Calculations on a C atom (in C2H6N; bonded to 3 H and N; one of 2 alike) of the adsorbed product of the step Ti(NMe2)4 → Ti(NMe2)3* + NMe2* on pristine cobalt (0001) substrate (at a coverage of 1.19/nm²) with r2SCAN ΔSCF on r2SCAN+rVV10 geometries (remark: not checked against measurements; the product may have lower forms) yield a core-level C 1s binding-energy shift (relative to C bonded to 3 H and N in gaseous Ti(NMe2)4, a mean over 8 such atoms, after adding the adsorbate-free surface's work function) of -0.72 eV, an initial-state part of the C 1s shift (relative to C bonded to 3 H and N in gaseous Ti(NMe2)4, a mean over 8 such atoms, after adding the adsorbate-free surface's work function) of 1.52 eV and a final-state (screening) part of the C 1s shift (relative to C bonded to 3 H and N in gaseous Ti(NMe2)4, a mean over 8 such atoms, after adding the adsorbate-free surface's work function) of -2.24 eV.
Calculations on a C atom (bonded to 1 H at 1.11 Å and 3 Si at 1.92 to 1.93 Å; bonded to the added H; 2.3 Å into the 4H-SiC from the interface) at interstitial H (charge +1; 3.3 Å into the 4H-SiC from the interface) in a stack of model of the nitrided SiO₂–4H-SiC(112̄0) interface with r2SCAN ΔSCF on HSE06 geometries (remark: atoms' shifts narrowly missed their lab check; one small model of the interface) yield a core-level C 1s binding-energy shift (relative to the mean line inside the 4H-SiC without the defect) of 1.69 eV.
Calculations on a C atom (in C12H10Co2O6; bonded to O and Co; one of 4 alike) of reacted dicobalt hexacarbonyl tert-butylacetylene (rearranged) on pristine aluminum (111) substrate (at a coverage of 0.91/nm²) with PBEsol ΔSCF on r2SCAN+rVV10 geometries (remark: not checked against measurements; other products may be lower) yield a core-level C 1s binding-energy shift (relative to C bonded to O and Co in gaseous CCTBA, a mean over 6 such atoms, after adding the adsorbate-free surface's work function) of -2.62 eV.
Calculations on a nearest-neighbor S_C–V_C pair in C [Fd3̄m, no. 227] (charge 0, atom: C with 3 C at 1.51 to 1.57 Å and 1 S at 1.95 Å, 1.9 Å from the defect) with r2SCAN ΔSCF (remark: such values missed their lab check; one k-point can split like atoms by about 0.3 eV) yield a core-level C 1s binding-energy shift (relative to the perfect crystal) of -0.82 eV, an initial-state part of the C 1s shift (relative to the perfect crystal) of -0.28 eV and a final-state (screening) part of the C 1s shift (relative to the perfect crystal) of -0.54 eV.
With PBEsol ΔSCF on r2SCAN+rVV10 geometries, we obtain for a C atom (in C12H33HfN4, which has no bond to the surface; bonded to 3 H and N; C-N 1.46 Å) of reacted Hf(NEtMe)4 (turned into C12H33HfN4 (with H from the slab, with no bond to the surface)) on Ru(0001) with one fcc-bound H atom per top-layer Ru atom (at a coverage of 0.63/nm²) (remark: not checked against measurements; other products may be lower; the hole is probably overscreened in this small cell) a core-level C 1s binding-energy shift (relative to C bonded to 3 H and N in gaseous Hf(NEtMe)4, a mean over 4 such atoms, after adding the adsorbate-free surface's work function) of 0.04 eV.
Calculations on a C atom (in C4H10AlO4; bonded to 3 H and O) of the adsorbed product of the step O-AlMe(OiPr)* + O3 → O-Al(OiPr)(OOOMe)* (earlier: AlMe2(OiPr) monomer binds at O-H and loses Me as CH4) on α-Al₂O₃ (0001) (hydroxylated, bridging OH: 15.3 nm⁻²) (at a coverage of 0.73/nm²) with PBEsol ΔSCF on r2SCAN+rVV10 geometries (remark: not checked against measurements; the product may have lower forms) yield a core-level C 1s binding-energy shift (relative to C bonded to 3 H and Al in gaseous AlMe2(OiPr)) of 1.22 eV.
Calculations on a C atom (in C9H24HfN3; bonded to 3 H and N; one of 3 alike) of the adsorbed product of the step O-H* + Hf(NEtMe)4 → O-Hf(NEtMe)3* + HNEtMe on amorphous SiO2 with 4.1 OH per nm² (coverage 0.69 per nm²) with r2SCAN ΔSCF on r2SCAN+rVV10 geometries (remark: not checked against measurements; one small patch, and a learned potential made the glass; the surface is metastable, as it has a lower form; the product may have lower forms) yield a core-level C 1s binding-energy shift (relative to C bonded to 3 H and N in gaseous Hf(NEtMe)4, a mean over 4 such atoms) of 0.33 eV, an initial-state part of the C 1s shift (relative to C bonded to 3 H and N in gaseous Hf(NEtMe)4, a mean over 4 such atoms) of 0.70 eV and a final-state (screening) part of the C 1s shift (relative to C bonded to 3 H and N in gaseous Hf(NEtMe)4, a mean over 4 such atoms) of -0.37 eV.
With r2SCAN ΔSCF on r2SCAN+rVV10 geometries, we obtain for a C atom (bonded to 3 H and Si; one of 3 alike) of intact adsorbed SiHMe3 on bare anatase TiO2(101) (coverage 0.86 per nm²) (remark: not checked against measurements) a core-level C 1s binding-energy shift (relative to C bonded to 3 H and Si in gaseous SiHMe3) of -0.26 eV, an initial-state part of the C 1s shift (relative to C bonded to 3 H and Si in gaseous SiHMe3) of 0.70 eV and a final-state (screening) part of the C 1s shift (relative to C bonded to 3 H and Si in gaseous SiHMe3) of -0.96 eV.
Calculations on a nearest-neighbor C_N–Si_B pair in h-BN (at the measured lattice, charge 0, atom: C with 2 B at 1.47 Å and 1 Si at 1.64 Å, part of the defect) with r2SCAN ΔSCF (remark: such values missed their lab check) yield a core-level C 1s binding-energy shift (relative to C on N's site at charge -1) of 1.90 eV, an initial-state part of the C 1s shift (relative to C on N's site at charge -1) of 2.01 eV and a final-state (screening) part of the C 1s shift (relative to C on N's site at charge -1) of -0.11 eV.
Calculations on a C atom (in C5H14NOSn; bonded to H, 2 C and Sn) of the adsorbed product of the step O-Sn(iPr)(NMe2)2* + H2O → O-Sn(iPr)(NMe2)(OH)* + HNMe2 (earlier: Sn(iPr)(NMe2)3 binds at O-H and loses NMe2 as HNMe2) on hydroxylated w-ZnO(0001) with a bridging OH coverage of 5.6 nm⁻² (at a coverage of 0.92/nm²) with r2SCAN ΔSCF on r2SCAN+rVV10 geometries (remark: not checked against measurements; the slab has an unscreened polarization field; the product may have lower forms) yield a core-level C 1s binding-energy shift (relative to C bonded to H, 2 C and Sn in gaseous Sn(iPr)(NMe2)3) of -2.23 eV, an initial-state part of the C 1s shift (relative to C bonded to H, 2 C and Sn in gaseous Sn(iPr)(NMe2)3) of -1.32 eV and a final-state (screening) part of the C 1s shift (relative to C bonded to H, 2 C and Sn in gaseous Sn(iPr)(NMe2)3) of -0.91 eV.
Calculations on a nearest-neighbor C_O–Lu_Hf pair in m-HfO₂ (charge +3, on the O site with 3 Hf at 2.04 to 2.14 Å, atom: C with 2 O at 1.32 to 1.33 Å and 2 Hf at 2.39 to 2.65 Å, part of the defect) with PBEsol ΔSCF on r2SCAN geometries (remark: such values missed their lab check; less sure, as charge may have moved towards the hole) yield a core-level C 1s binding-energy shift (relative to interstitial C at charge +4) of -3.26 eV.
With HSE06 ΔSCF on r2SCAN+rVV10 geometries, we obtain for a C atom (in CO2; bonded to 2 O, and to Si of the surface) of reacted CO2 (inserted into a surface Si-Si bond) on Si(100)-(2×1) slab with one NH₂ at the same end of every dimer in a row and one H at the opposite end (at a coverage of 0.85/nm²) (remark: not checked against measurements; other products may be lower; less sure, as electrons probably drifted into a level that the hole pulls down) a core-level C 1s binding-energy shift (relative to C bonded to 2 O in gaseous CO2) of -6.06 eV.
Calculations on a C atom (bonded to 3 H and N; one of 8 alike) of intact adsorbed Hf(NMe2)4 on pristine platinum (111) substrate (at a coverage of 0.94/nm²) with PBEsol ΔSCF on r2SCAN+rVV10 geometries (remark: not checked against measurements) yield a core-level C 1s binding-energy shift (relative to C bonded to 3 H and N in gaseous Hf(NMe2)4, a mean over 8 such atoms, after adding the adsorbate-free surface's work function) of -0.50 eV.
Calculations on a C atom (bonded to 2 H and 2 C) of intact adsorbed EtCOOH on clean monoclinic ZrO₂(1̄11) slab (at a coverage of 0.75/nm²) with r2SCAN ΔSCF on r2SCAN+rVV10 geometries (remark: not checked against measurements; at best metastable, as a reacted form is lower; a bond of the surface opens) yield a core-level C 1s binding-energy shift (relative to C bonded to 2 H and 2 C in gaseous EtCOOH) of -1.51 eV, an initial-state part of the C 1s shift (relative to C bonded to 2 H and 2 C in gaseous EtCOOH) of -0.26 eV and a final-state (screening) part of the C 1s shift (relative to C bonded to 2 H and 2 C in gaseous EtCOOH) of -1.25 eV.
With HSE06 ΔSCF on r2SCAN+rVV10 geometries, we obtain for a C atom (in C6H18N3Ta; bonded to 3 H and N; one of 6 alike) of the adsorbed product of the step O-H* + O-Ta(NMe2)4* → (O)2Ta(NMe2)3* + HNMe2 (earlier: Ta(NMe2)5 binds at O-H and loses NMe2 as HNMe2) on hexagonal La₂O₃(0001) hydroxylated to 10.0 OH groups/nm² (at a coverage of 0.83/nm²) (remark: not checked against measurements; one of several forms of this termination; the surface is metastable, as it has a lower form; the product may have lower forms; a little less sure, as it converged slowly) a core-level C 1s binding-energy shift (relative to C bonded to 3 H and N in gaseous Ta(NMe2)5) of -1.59 eV.
Calculations on a C atom (bonded to 2 H and O, and to Ti of the surface) of intact adsorbed HCHO on TiN(100) (clean surface) (at a coverage of 0.86/nm²) with r2SCAN ΔSCF on r2SCAN+rVV10 geometries (remark: not checked against measurements) yield a core-level C 1s binding-energy shift (relative to C bonded to 2 H and O in gaseous HCHO, after adding the adsorbate-free surface's work function) of -7.55 eV, an initial-state part of the C 1s shift (relative to C bonded to 2 H and O in gaseous HCHO, after adding the adsorbate-free surface's work function) of -3.38 eV and a final-state (screening) part of the C 1s shift (relative to C bonded to 2 H and O in gaseous HCHO, after adding the adsorbate-free surface's work function) of -4.17 eV.
Calculations on a C atom (in C10H24N3W; bonded to N and 3 C; one of 2 alike) of reacted W(NtBu)2(NMe2)2 (split into C10H24N3W (on Mo) and C2H6N (on Mo)) on pristine molybdenum (110) substrate (at a coverage of 0.65/nm²) with RPBE ΔSCF on r2SCAN+rVV10 geometries (remark: not checked against measurements; other products may be lower) yield a core-level C 1s binding-energy shift (relative to C bonded to N and 3 C in gaseous W(NtBu)2(NMe2)2, after adding the adsorbate-free surface's work function) of -0.36 eV.
With HSE06 ΔSCF on r2SCAN+rVV10 geometries, we obtain for a C atom (in C4H10Al; bonded to 2 H, C and Al; one of 2 alike) of reacted AlEt3 (split into C4H10Al (on Ge) and C2H5 (on Ge)) on p(2×2) asymmetric-dimer reconstruction of clean Ge(100) (at a coverage of 0.78/nm²) (remark: not checked against measurements; other products may be lower) a core-level C 1s binding-energy shift (relative to C bonded to 2 H, C and Al in gaseous AlEt3) of -0.98 eV.
With PBEsol ΔSCF on r2SCAN+rVV10 geometries, we obtain for a C atom (bonded to 3 H and C; one of 2 alike) of intact adsorbed AlMe2(OiPr) on bare W(110) (coverage 0.88 per nm²) (remark: not checked against measurements; at best metastable, as a reacted form is lower) a core-level C 1s binding-energy shift (relative to C bonded to 3 H and C in gaseous AlMe2(OiPr), after adding the adsorbate-free surface's work function) of -0.66 eV.
With r2SCAN ΔSCF on r2SCAN+rVV10 geometries, we obtain for a C atom (bonded to 3 F and C; C-F 1.32 to 1.41 Å, C-C 1.50 Å) of intact adsorbed hexafluoroacetylacetone (enol) on bare (010) β-Ga₂O₃ (at a coverage of 0.73/nm²) (remark: not checked against measurements; the surface is metastable, as it has a lower form; at best metastable, as a reacted form is lower; a bond of the surface opens; less sure, as electrons probably drifted into a level that the hole pulls down) a core-level C 1s binding-energy shift (relative to C bonded to 3 F and C in gaseous Hhfac, 1.34, 1.34, 1.34 and 1.52 Å from its heavy neighbours) of -0.50 eV and a final-state (screening) part of the C 1s shift (relative to C bonded to 3 F and C in gaseous Hhfac, 1.34, 1.34, 1.34 and 1.52 Å from its heavy neighbours) of -1.18 eV.
Calculations on a C atom (in C5H16NSi, which has no bond to the surface; bonded to 3 H and Si; C-Si 1.86 Å) of reacted SiMe3(NMe2) (turned into C5H16NSi (with H from the slab, with no bond to the surface)) on GaAs(100)-(2×2), ending in As dimers with one H each (at a coverage of 0.78/nm²) with PBEsol ΔSCF on r2SCAN+rVV10 geometries (remark: not checked against measurements; other products may be lower) yield a core-level C 1s binding-energy shift (relative to C bonded to 3 H and Si in gaseous SiMe3(NMe2)) of 1.05 eV.
With RPBE ΔSCF on r2SCAN+rVV10 geometries, we obtain for a C atom (bonded to 3 H and C; one of 3 alike) of intact adsorbed dicobalt hexacarbonyl tert-butylacetylene on distorted form of the adsorbate-free c-TaN(100) surface (at a coverage of 0.65/nm²) (remark: not checked against measurements; the thin slab distorts; the surface is metastable, as it has a lower form; a lower magnetic state wasn't used; partly dissociated, with a bond stretched by over 18%; the slab is probably too thin, so it may be 0.4 eV off; the hole is probably overscreened in this small cell; a charge-transfer final state, so the main line may lie higher) a core-level C 1s binding-energy shift (relative to C bonded to 3 H and C in gaseous CCTBA, after adding the adsorbate-free surface's work function) of -2.52 eV.
With r2SCAN ΔSCF on r2SCAN+rVV10 geometries, we obtain for a C atom (in C4H10AlO; bonded to 3 H and C; one of 2 alike) of reacted AlMe2(OiPr) (split into C4H10AlO (on Al and N) and CH3 (on Al)) on AlN(101̄0) (clean surface) (at a coverage of 0.59/nm²) (remark: not checked against measurements; other products may be lower) a core-level C 1s binding-energy shift (relative to C bonded to 3 H and C in gaseous AlMe2(OiPr)) of -0.53 eV, an initial-state part of the C 1s shift (relative to C bonded to 3 H and C in gaseous AlMe2(OiPr)) of 0.52 eV and a final-state (screening) part of the C 1s shift (relative to C bonded to 3 H and C in gaseous AlMe2(OiPr)) of -1.05 eV.
With PBEsol ΔSCF on r2SCAN+rVV10 geometries, we obtain for a C atom (bonded to 3 H and N; one of 9 alike) of intact adsorbed Ta(NMe2)5 on bare Rh(111) (coverage 1.01 per nm²) (remark: not checked against measurements; at best metastable, as a reacted form is lower; the hole is probably overscreened in this small cell; a charge-transfer final state, so the main line may lie higher) a core-level C 1s binding-energy shift (relative to C bonded to 3 H and N in gaseous Ta(NMe2)5, after adding the adsorbate-free surface's work function) of 0.27 eV.
With PBEsol ΔSCF on r2SCAN+rVV10 geometries, we obtain for a C atom (in CHO2; bonded to H and 2 O) of reacted HCOOH (split into CHO2 (on Ga) and H (on N)) on bare GaN(10-10) (coverage 1.01 per nm²) (remark: not checked against measurements; other products may be lower; less sure, as electrons probably drifted into a level that the hole pulls down) a core-level C 1s binding-energy shift (relative to C bonded to H and 2 O in gaseous HCOOH) of -2.11 eV.
With all-electron r2SCAN ΔSCF on r2SCAN+rVV10 geometries, we obtain for a C atom (bonded to H and 2 C; C-C 1.35 to 1.50 Å) of gaseous 1-methylcyclopentadiene (MeCpH) (isolated molecule) a core-level C 1s binding-energy shift (relative to C bonded to 4 H in gaseous CH4) of -1.14 eV.
With LAK ΔSCF on r2SCAN geometries, we obtain for a C atom (bonded to 6 Ta at 2.18 to 2.24 Å; 3.1 Å from the defect's centre; 2.2 Å into the electrode from the electrode's outer plane) at a C vacancy (4.4 Å into the electrode from the electrode's outer plane) in a stack of monoclinic HfO2(001) between TaC(001) electrodes (remark: atoms' shifts narrowly missed their lab check; one small model of the interface; the stack has a lower, rebuilt form) a core-level C 1s binding-energy shift (relative to the same atom without the defect) of 0.16 eV.
Calculations on a C atom (bonded to 3 H and N; one of 6 alike) of intact adsorbed HfCp(NMe2)3 on pristine copper (100) substrate (at a coverage of 0.99/nm²) with r2SCAN ΔSCF on r2SCAN+rVV10 geometries (remark: not checked against measurements) yield a core-level C 1s binding-energy shift (relative to C bonded to 3 H and N in gaseous HfCp(NMe2)3, after adding the adsorbate-free surface's work function) of -0.36 eV, an initial-state part of the C 1s shift (relative to C bonded to 3 H and N in gaseous HfCp(NMe2)3, after adding the adsorbate-free surface's work function) of 1.89 eV and a final-state (screening) part of the C 1s shift (relative to C bonded to 3 H and N in gaseous HfCp(NMe2)3, after adding the adsorbate-free surface's work function) of -2.25 eV.
Calculations on a C atom (bonded to 3 H and C; 1.8 Å above the adsorbate-free surface's top heavy atom; one of 2 alike) of intact adsorbed GaEt3 on β-Si₃N₄(0001) surface with 6.0 OH and 6.0 NH groups per nm² (at a coverage of 0.67/nm²) with r2SCAN ΔSCF on r2SCAN+rVV10 geometries (remark: not checked against measurements; the surface is metastable, as it has a lower form) yield a core-level C 1s binding-energy shift (relative to C bonded to 3 H and C in gaseous GaEt3) of -0.79 eV, an initial-state part of the C 1s shift (relative to C bonded to 3 H and C in gaseous GaEt3) of 0.29 eV and a final-state (screening) part of the C 1s shift (relative to C bonded to 3 H and C in gaseous GaEt3) of -1.08 eV.
Calculations on a C atom (bonded to 3 H and C; one of 8 alike) of intact adsorbed Ti(OiPr)4 on pristine iridium (111) substrate (at a coverage of 0.63/nm²) with RPBE ΔSCF on r2SCAN+rVV10 geometries (remark: not checked against measurements) yield a core-level C 1s binding-energy shift (relative to C bonded to 3 H and C in gaseous Ti(OiPr)4, after adding the adsorbate-free surface's work function) of 0.01 eV.
With r2SCAN ΔSCF on r2SCAN+rVV10 geometries, we obtain for a C atom (in C8H18N2W; bonded to 3 H and C; one of 6 alike) of the adsorbed product of the step O-H* + O-W(NtBu)2(NMe2)* → (O)2W(NtBu)2* + HNMe2 (earlier: W(NtBu)2(NMe2)2 binds at O-H and loses NMe2 as HNMe2) on amorphous InGaZnO₄ with a surface OH density of 6.9 nm⁻² (at a coverage of 0.86/nm²) (remark: not checked against measurements; one small patch, and a learned potential made the glass; the surface is metastable, as it has a lower form; the product may have lower forms) a core-level C 1s binding-energy shift (relative to C bonded to 3 H and C in gaseous W(NtBu)2(NMe2)2) of -0.19 eV, an initial-state part of the C 1s shift (relative to C bonded to 3 H and C in gaseous W(NtBu)2(NMe2)2) of 0.43 eV and a final-state (screening) part of the C 1s shift (relative to C bonded to 3 H and C in gaseous W(NtBu)2(NMe2)2) of -0.62 eV.